{"compound": "monoclinic Ti4Sc2Ge3N3", "space_group": "C2/c", "method": "r2SCAN", "ΔHf [eV/atom]": -1.3}
{"compound": "monoclinic CoLa2Si2", "space_group": "C2/m", "method": "r2SCAN", "number of electrons in occupied 5d states per La atom": 2.2, "centre of gravity of the occupied La 5d states with respect to the Fermi energy [eV]": -2.16, "number of electrons in occupied 4f states per La atom": 0.2, "centre of gravity of the occupied La 4f states with respect to the Fermi energy [eV]": -1.42, "number of electrons in occupied 3d states per Co atom": 7.8, "centre of gravity of the occupied Co 3d states with respect to the Fermi energy [eV]": -1.97}
{"compound": "NbPt9Cu2", "space_group": "P4/mmm", "method": "r2SCAN", "absorption cross section per particle volume (C_abs/V) for a small sphere immersed in water, 400 to 700 nm [μm²/μm³]": 11, "absorption cross section per particle volume (C_abs/V) for a small sphere immersed in water, 700 to 1350 nm [μm²/μm³]": 3.1}
{"compound": "C12H14N4O4Zn", "space_group": "C2/c", "method": "r²SCAN+rVV10", "electron effective mass along a direction 6° from the reciprocal axis c* [m_e]": 4.2, "me* along b [m_e]": 9.8, "electron effective mass in a direction tilted 6 degrees from the a axis [m_e]": 12}